According to r2SCAN + spin-orbit coupling, holes in Cu₂GaAlSe₄ (#82) (remark: The undoped crystal's own electrons and holes change the coefficient by 10 μV/K or more up to 10¹⁸ per cm³ at 900 K, and the second set's often at heavier doping and lower temperature too. Those values hang on the gap, and on giving electrons and holes the same relaxation time. r2SCAN usually makes a gap too narrow. HSE06 gives these bands a gap of 1.73 eV) has a thermopower S with 1e+18 carriers/cm³ at 600 K of 661 uV/K, a thermopower S with 1e+19 carriers/cm³ at 600 K of 464 uV/K, a thermopower S with 1e+20 carriers/cm³ at 600 K of 280 uV/K and a thermopower S with 1e+21 carriers/cm³ at 600 K of 136 uV/K.
According to HSE06 + spin-orbit coupling, holes in Cs2PdC2 (P-3m1) has a thermopower S with 1e+18 carriers/cm³ at 600 K of 754 uV/K, a thermopower S with 1e+19 carriers/cm³ at 600 K of 555 uV/K, a thermopower S with 1e+20 carriers/cm³ at 600 K of 357 uV/K and a thermopower S with 1e+21 carriers/cm³ at 600 K of 163 uV/K.